## BaV4O9 [P2/c]
r2SCAN+U results
mass density: 4.79 g cm⁻³
energy relative to competing phases: 7 meV atom⁻¹

## As1 Rh1 Zr1 [#216]
r²SCAN results
mass density: 7.98 g cm⁻³
energy relative to competing phases: 9 meV atom⁻¹
cohesion energy: 5.82 eV/atom

## Co1 O6 Pt3 [#65]
r2SCAN+U results
mass density: 10.99 g cm⁻³

## Na3Sr3GaAs4 [P63mc]
r²SCAN results
mass density: 3.86 g cm⁻³
energy relative to competing phases: -22 meV atom⁻¹
cohesion energy: 3.09 eV/atom